Computed values

triclinic Mo2Hg2O7 in P-1, K substituting for Hg (site 2 of 2), site fraction 1/8 / DD-r2SCANH / calculated gap between filled and empty levels 1.818 eV / net spin moment of the cell 1 μB / largest spin moment on one atom 0.414 μB
orthorhombic InCrSe3 in Cmc2_1 / r2SCAN+rVV10 / magnetic moment 0.60 μB per atom